Y2PtB10 (space group Pbam) by r²SCAN => resistivity times mean free path along worst axis 38.0 ×10⁻¹⁶ Ω m²